DFT results

| compound | space group | case | theory | remark | result |
|---|---|---|---|---|---|
| (101) surface of α-cristobalite SiO2 with 4.9 Q³ silanols per nm² | - | reaction O-SiH2(NEt2)* + OH → O-SiH2(NEtCHMe)* + H2O (hydrogen abstraction by a radical; following O-H* + SiH2(NEt2)2 → O-SiH2(NEt2)* + HNEt2; the grafted Si is bonded to one O of the surface), lateral cell size 1.63 nm² | r²SCAN+rVV10 | not checked against measurements; no saddle was found | forward barrier relative to the initial state of the path 0.00 eV; overall Ea (max. rise from any state to a later state, incl. desorption) 0.25 eV |
| interfacial N dangling bond backed by two Si and one Ga, with F added, in Si3N4 on the polar faces of GaN | - | 1.3 Å into amorphous Si3N4 from interface 1 (Ga face, (0001), of GaN) | HISS | one site in one model; the site was built around H, so may be tight; a lower structure may be missing; the passivant doesn't stay bonded at the defect; the defect moves or rebonds away from this site; not checked against measurements | defect passivation energy with a reservoir of F2 molecules and a mid-gap Fermi level in GaN (negative for an exothermic reaction) -1.83 eV; reaction energy of passivation by HF with 1/2 H2 released (negative if exothermic), EF at mid-gap of GaN 1.21 eV |
| Si2H6* → SiH3SiH2* + H* on Si-terminated IrSi(011) (b < a < c) with 7.6 Si nm⁻² preadsorbed | - | lateral cell area: 1.57 nm² | harmonic transition-state theory on RPBE//rev-vdW-DF2 | the reactant is unbound in this method, so this means little | log10 of the forward rate coefficient in s⁻¹ at 200 °C 9.3; log10 of the forward rate coefficient in s⁻¹ at 300 °C 9.7; log10 of the forward rate coefficient in s⁻¹ at 400 °C 10.0 |
| monoclinic ZrO2 | P21/c | Pd on Zr's site, net spin 1 μB at charge +1 and 0 μB at charge 0 | HSE06 hybrid DFT | the same atoms are lower as another defect; the host also self-traps holes; such energies were too low in their lab check | vertical absorption energy for exciting a valence band electron to the defect at charge +1 1.69 eV |
| unmodified anatase TiO2(001) | - | etch step F2(g) → F (on 1 O and 2 Ti) + F (on 1 Ti), with the surface's Ti-O parted (F2 breaking its F-F bond), A = 1.28 nm² per surface cell | r²SCAN+rVV10 | the surface is metastable, as it has a lower form | ZPE correction to the reaction energy (separated reactants → product) 0.05 eV |
| bare Si0.5Ge0.5(100) in the p(2×2) buckled-dimer reconstruction | - | C atom (in C4H10AlO; bonded to 3 H and C; one of 2 alike) of reacted AlMe2(OiPr) (split into C4H10AlO (on Ge and Si) and CH3 (on Si)), adsorbed at a surface density of 0.82 × 10¹⁴ per cm² | r²SCAN ΔSCF on r²SCAN+rVV10 geometries | its lab check passed, but had no case like this; one random arrangement of the alloy; other products may be lower | BE(C 1s) relative to E_vac of the surface prior to adsorption (single-line experimental calibration) 290.36 eV |
| monoclinic HfO2(001) hydroxylated to 7.6 bridged OH groups/nm² | - | F atom (bonded to C; F-C 1.34 Å; one of 3 alike) of intact adsorbed hexafluoroacetylacetone (enol), adsorbed at a surface density of 0.95 × 10¹⁴ per cm² | PBEsol ΔSCF on r²SCAN+rVV10 geometries | not checked against measurements; at best metastable, as a reacted form is lower | core-level F 1s binding-energy shift relative to F bonded to C in gaseous Hhfac, a mean over 3 such atoms -1.42 eV |
| elementary step SiCl2N(C(CH3)(NCH(CH3)2))(CH(CH3)2)(ads) → iPr-amd(ads) + SiCl2(ads) on NiSi(010) with Ni/Si termination, indexed with axes b < a < c | - | iPr-amd: N,N'-diisopropylacetamidinate | harmonic transition-state theory on optB88-vdW//rev-vdW-DF2 | the same calculation in rev-vdW-DF2 missed its lab check on barriers; the surface itself rearranges | log10 of the forward rate coefficient in s⁻¹ at 200 °C 5.7; log10 of the forward rate coefficient in s⁻¹ at 300 °C 7.1; log10 of the forward rate coefficient in s⁻¹ at 400 °C 8.0; log10 of the reverse reaction rate per site in s⁻¹ at unit coverages and 300 °C -0.4 |
| a-Al2O3 between two W(110) contacts (6.2 extra O/nm²) | - | W atom (bonded to 1 O at 2.06 Å and 10 W at 2.69 to 3.25 Å; bonded to the added O; 4.4 Å into the electrode from the electrode's other outer plane) at interstitial O (3.3 Å into the electrode from the electrode's outer plane) in a stack | PBEsol ΔSCF on r²SCAN geometries | atoms' shifts narrowly missed their lab check; one small model of the interface; the stack has a lower, rebuilt form | ΔEB(W 4f) relative to the same atom in the defect-free system 0.19 eV; initial-state part of the defect-induced W 4f BE shift (same atom, with vs. without the defect) 0.26 eV; screening part of the defect-induced W 4f core-level shift (same atom, with vs. without the defect) -0.07 eV |
| step NH3* → NH2* + H* on hfac-precovered Ir(111) (1.9 hfac/nm²) | - | 1.61 nm² cell, hfac: hexafluoroacetylacetonate | RPBE//rev-vdW-DF2 | any barrier to entering the layer is left out | ETS − E(gas-phase reactant) 0.87 eV |
| indium gallium oxide (amorphous, 1 In per 1 Ga) | - | In atom (with a share of the trapped electrons; neighbours O at 2.11, 2.12, 2.25 and 2.26 Å; nearest metal Ga at 2.67 Å; 3.15 Å from the defect) at interstitial H (charge -1; as a hydroxyl; nearest metals Ga at 2.3 Å, Ga at 2.5 Å, In at 2.5 Å, In at 3.2 Å and In at 3.2 Å) | r2SCAN meta-GGA | not checked against measurements; a learned potential made the glass; metals trap two of the electrons, and in HSE06 such forms are almost never as stable as charge +1; includes a lasting rearrangement of the glass; without the cell's charged background, about 0.2 eV higher per unit of positive charge; with the core hole its sign may differ | In 1s binding energy shift in the initial-state approximation, relative to the In mean in the pristine film -0.03 eV; initial-state In 1s core-level binding energy shift relative to the same atom in the defect-free structure 0.06 eV |
| Ru(cyclo[CCHCHCHCHCH]) adsorbed on Ru/Si-terminated CsCl-type RuSi(110) precovered with 14.4 Si per nm² | - | 0.97 nm² cell | RPBE//rev-vdW-DF2 | the same calculation in rev-vdW-DF2 missed its lab check on clean surfaces; the surface itself rearranges; it binds differently on the clean surface | ΔΔE_ads vs. clean surface (positive = weaker binding) -1.65 eV |
| fluorosilicate glass (SiOF) with 7 atomic percent fluorine (model composition Si36F8O68) | - | reaction Si-F + H2S → Si-SH + HF of one molecule with one Si-F bond, for one representative 1.58 Å bond, attacked Si with Si–F 1.58 Å and Si–O 1.60, 1.60 and 1.62 Å, leaving F bonded to 1 Si | PBE0-D3(BJ) on r²SCAN+rVV10 geometries | barely checked against measurements; the glass is a bond-switching model; probably about 0.2 eV too low, to judge by coupled cluster on molecules | saddle-point energy (isolated molecule + pristine glass taken as zero) 1.77 eV; barrier to reaction from the molecule's energetically most favourable state beside the bond 2.27 eV |
| diamond(111), with one H on each top C atom, after replacing 4.6 H per nm² by Cl | - | 0.88 nm² cell | r²SCAN+rVV10 | - | Bader charge state (average net charge) of newly added Cl attached to 1 C -0.31 e; r(Cl-C), average bond length for added Cl atoms bonded to 1 C 1.853 Å |
| gas-phase formation of ScH3 and AlH2Cl from ScH2Cl and AlH3 via ligand exchange | - | - | collision-limit rate theory on PBE0-D3(BJ)//ωB97X-D3(BJ) | not checked against measurements; no saddle was found, and the real rate may be far lower; the pair may be trapped as a complex | log10 of the upper-bound bimolecular rate constant in cm³/(molecule·s) at 100 °C (high-pressure limit) -19.2; log10 of the upper-bound bimolecular rate constant in cm³/(molecule·s) at 200 °C (high-pressure limit) -17.1; log10 of the upper-bound bimolecular rate constant in cm³/(molecule·s) at 300 °C (high-pressure limit) -15.7; log10 of the upper-bound bimolecular rate constant in cm³/(molecule·s) at 400 °C (high-pressure limit) -14.7 |
| gas-phase ligand exchange Hf(N(CH3)2)3Cp + BH3 → HfH(N(CH3)2)2Cp + BH2N(CH3)2 | - | - | ωB97X-D3(BJ) | - | TS entropy at 298 K and 1 bar relative to separated reactants (singlet pathway, step 2 of 2) -185.7 J/(mol K); ΔZPE‡ relative to separated reactants (singlet path, step 2 of 2) 21.1 kJ/mol |
| Cu(111) without adsorbates | - | one impact of a neutral 50 eV Ar atom, at peak projectile force in an impact at 75° to the surface normal on a slab at 0 K, incoming line at perpendicular distances of 1.76 and 1.16 Å from two uppermost Cu atoms | r²SCAN molecular dynamics | one trajectory, not a mean | force on the incident particle 14.2 eV/Å; projectile–Cu nearest-neighbor distance 1.75 Å; signed depth of the projectile from the uppermost host atom (positive downward) -1.67 Å; kinetic energy of the projectile 45.26 eV |
| molybdenum monocarbide (MoC) | P-6m2, no. 187 | Re_{Mo} center, chemical potentials bounded by the elemental phases or spontaneous vacancy formation, competing compounds not considered | r2SCAN meta-GGA | not checked against measurements | defect formation energy of dissolved Re, Mo-rich chemical potentials, bulk Re reference 0.00 eV; defect formation energy of dissolved Re, C-rich chemical potentials, bulk Re reference -0.43 eV |
| amorphous phase of HfSiO4 | - | reaction Hf-O + CH3OH → Hf-OCH3 + H-O of one molecule with one Hf-O bond, one typical reaction site, bond length 2.19 Å, first shell of the attacked Hf: 7 O, of the leaving O: 1 Si and 2 Hf at 87° and 136° to the bond | r²SCAN on r²SCAN+rVV10 geometries | the same calculation in r2SCAN+rVV10 missed its lab check on reaction energies; a learned potential made the glass; other bonds change too; the search is unsure in glasses with a metal; the attacked bond doesn't fully break | energy of reaction from the separated gas molecule and glass, negative when energetically favored 0.66 eV |
| post-reaction complex for the gas-phase ligand metathesis RuHF4 + BH3 → RuH2F3 + BH2F | - | S = 3/2 | PW6B95-D3(BJ)//ωB97X-D3(BJ) | not checked against measurements | enthalpy relative to the separated reactants at 298 K -76.7 kJ/mol |
| zirconium orthosilicate (ZrSiO4) | I41/amd, no. 141 | Au_{i} center | r2SCAN meta-GGA | the guest may have taken a host atom's site | nearest-neighbour Au–Si distance, charge state -1 2.29 Å |
| hexagonal La2O3 | P-3m1 | Sr on La's site next to Y on La's site, charge 0, spin 1/2, about C1 symmetry, nucleus: La with 7 O at 2.32 to 2.79 Å, 4.77 Å from the atom with the most spin | PBEsol on HSE06 geometries | a lower, rearranged state exists | spin density integrated over the atom's Voronoi cell 0.003 electrons |
| amorphous Ga-Zn oxide (Ga:Zn = 5:1) | - | O atom (bonded to 3 Ga; 3.66 Å from the defect) at interstitial H (charge +1; as a hydroxyl; nearest metals Ga at 2.3 Å, Ga at 2.4 Å, Ga at 2.5 Å, Ga at 2.6 Å and Ga at 3.4 Å) | LAK on r²SCAN geometries | such values missed their lab check; a learned potential made the glass; includes a lasting rearrangement of the glass | ¹⁷O quadrupolar coupling constant C_Q 5.92 MHz |
| indium zinc oxide (amorphous, 1 In per 5 Zn) | - | O atom (neighbours Zn at 1.92 Å (which has 4 O), Zn at 2.01 Å (4 O), Zn at 2.07 Å (4 O), Zn at 2.12 Å (5 O)), defect-free, melt-quenched sample 6, broadened by 1 eV, energy scale aligned to the experimental peak of ZnO | r²SCAN with half a core hole | not checked against measurements; a learned potential made the glass | absolute height of the 1st of 4 peaks in the oxygen K-edge absorption spectrum 1.31 Mb; O K-edge absorption cross section at the 2nd of 4 peaks 0.82 Mb; photoabsorption cross-section σ at the 3rd of 4 O K-edge peaks 0.52 Mb; O K-edge XAS intensity at the top of peak 4 of 4 (as a cross section) 0.55 Mb |